Calculated properties

Formula & Symmetry & System & expt. & Theory & Remark & Result \\
\hline
LiCNS (010) & Pnma & 5.4 Å slab & - & PBEsol+D3(BJ) & doubtful: it includes the strain energy of another functional's geometry & surface energy σ 0.47 J/m^2 \\
GaAl4As4Sb & I-4m2 & - & - & PBEsol & - & harmonic mean of the directional hole effective masses 0.190 m0; Hill-averaged shear modulus G$_{H}$ 37.05 GPa; modulus of elasticity (Hill average) 93.88 GPa; c$_{11}$ 124.5 GPa; c$_{12}$ 27.25 GPa \\
stibnite (Sb$_{2}$S$_{3}$) & - & substitutional Hf on the Sb site (3-fold site), 1/16 substitution & undoped Sb2S3 (antimonite, Pnma): band gap = 1.7 eV & LDA & - & calculated largest E$_{g}$ near the Fermi energy 0.850 eV; calculated energy of the lowest unoccupied state relative to the highest occupied state 0.000 eV \\
Pt$_{4}$Pd$_{3}$ & Immm & neutral Pd monovacancy (next to 2 Pd and 10 Pt), 35-atom supercell, Pd-rich conditions & - & PBEsol & - & formation energy E$_{f}$ 1.22 eV \\